First-principles data

V3Te4 (space group #176) | MACE-MPA-0 (machine-learned potential) (remark: doubtful: it relaxed to a cell whose proportions differ from the given one's by over 8%) | E_f: -0.32 eV per atom
VMnAsP (space group #156), at p = 3 GPa | optB86b-vdW | density of states within about 0.2 eV of the Fermi energy: 0.714 states/eV per atom | average Fermi velocity: 2.254 10⁵ m/s | spin polarisation near the Fermi level: 3.61 % | largest atomic spin magnetic moment: 1.706 μB